{"compound": "sapphire (Al2O3)", "system": "F–C complex (FO–CAl), charge +1, spin 1/2, about C1 symmetry, nucleus: Al with 5 O at 1.83 to 2.13 Å and 1 F at 1.85 Å, 3.17 Å from the atom with the most spin", "method": "PBEsol on HSE06 geometries", "remark": "the isotropic part lacks core polarization", "isotropic hyperfine parameter a for ²⁷Al [MHz]": 25.7, "b(²⁷Al) = (A_∥ − A_iso)/2 [MHz]": 1.73}
{"compound": "wurtzite AlN", "system": "Zr–Be complex (ZrAl–BeAl), charge +1, spin 1/2, about C1 symmetry, nucleus: Al with 4 N at 1.87 to 1.89 Å, 1.88 Å from the atom with the most spin", "method": "PBEsol on HSE06 geometries", "remark": "the isotropic part lacks core polarization", "isotropic hyperfine parameter a for ²⁷Al [MHz]": -21.4, "b(²⁷Al) = (A_∥ − A_iso)/2 [MHz]": 0.89}